When randomly placed Cu atoms on Rh sites in Rh (Fm-3m) (2.9 per 100 lattice sites) is calculated with DFT-PBEsol, the minimum Cu–Cu nearest-neighbor distance is 2.60 Å, the shortest Cu–Rh distance is 2.64 Å and the minimum Rh–Rh nearest-neighbor distance is 2.64 Å.